DFT results

| formula | case | method | remark | log10 of the reaction rate per free site in s⁻¹ from the gas phase at 1 Torr and 25 °C | log10 of the reaction rate per free site in s⁻¹ from the gas phase at 1 Torr and 250 °C | log10 of the reaction rate per free site in s⁻¹ from the gas phase at 1 Torr and 600 °C | log10 of the rate constant in s⁻¹ for reaction from the adsorbed state at 25 °C | log10 of the rate constant in s⁻¹ for reaction from the adsorbed state at 250 °C | log10 of the rate constant in s⁻¹ for reaction from the adsorbed state at 600 °C |
|---|---|---|---|---|---|---|---|---|---|
| H-terminated Si(111) (one H per surface Si atom) | etch step (*Si)SiH(OH)2 + HF(g) → *SiH + SiHF(OH)2(g) (HF breaking the last Si-Si back bond), 1.15 nm² surface cell | transition-state theory on HSE06-D3(BJ)//r²SCAN+rVV10 | r2SCAN+rVV10 missed its lab check on barriers | -17.8 | -9.2 | -4.6 | -14.2 | -2.8 | 3.3 |